[DFT-HSE06] Ag2SnSSe2 [#36]: cell length a = 12.78 angstrom, lattice parameter b = 7.384 angstrom, c-axis lattice parameter = 6.847 angstrom, mass density = 5.391 g cm⁻³, average nearest-neighbor distance = 2.527 angstrom, closest atom–atom distance = 2.484 angstrom
[DFT-HSE06] BaV2O6 [#21], substitutional Ge impurity at the vanadium site (site 1 of 2), site fraction 1/6: cell length a = 8.429 angstrom, lattice parameter b = 12.77 angstrom, c-axis lattice parameter = 8.025 angstrom, mean dopant–neighbour distance over the 4 closest atoms = 1.745 angstrom, ΔV_atom/V_atom = 0.550 %
[DFT-r2SCAN] hexagonal ZnS, substitutional Cr impurity at the Zn site, 25% Cr doping: cell length a = 3.794 angstrom, c-axis lattice parameter = 6.381 angstrom, mean dopant–neighbour distance over the 4 closest atoms = 2.390 angstrom, ΔV_atom/V_atom = 1.535 %
[DFT-PBEsol] GdSI, substitutional Bi impurity at the S site in a sheet, site fraction 1/12: cell length a = 4.179 angstrom, lattice parameter b = 5.411 angstrom, height difference Δz between the highest and lowest atoms = 6.804 angstrom, mean dopant–neighbour distance over the 4 closest atoms = 3.150 angstrom, ΔA_atom/A_atom = 1.393 %